DFT results

Within r2SCAN meta-GGA, Mg2NiZn3 (space group R-3m) is found to have an incompressibility of 93 GPa.